Crystal & Symmetry & System & Theory & Result \\
\hline
Y6SeO12 & R-3 & interstitial H, in equilibrium with the phases into which the crystal would decompose & r2SCAN with HSE06 band edges & formation energy with Fermi level in mid gap 1.03 eV \\
ZnBe3Se4 (100) surface & P-43m, no. 215 & terminated by half a plane of Be over 2 Se & DFT (r2SCAN) & surface energy 0.78 J/m² \\
Mg2Pd3Sn & P-3m1 & (0001) surface, ending in Mg over Pd and Mg and, on the other side, ending in Pd over Sn & DFT (r2SCAN) & mean surface energy 1.24 J/m²; mean tensile surface stress averaged over directions 1.0 N/m \\
YCuO3 & Pbcm & - & DFT (r2SCAN) & calculated band gap 1.33 eV \\